Computed values

## SrRhSi2 (Cmcm)
r2SCAN results
magnetic moment: 0.00 μB/atom

## Ca2YO3 (C2/m)
r2SCAN results
ratio of the second-greatest to the greatest of the three principal plasma energies: 1
mean ε2 of the transitions between bands from 800 to 2500 nm: 0.4
mean absorption of a small sphere in water from 700 to 1350 nm: 31.6 μm² per μm³
mean absorption of a small sphere in water from 400 to 700 nm: 36.3 μm² per μm³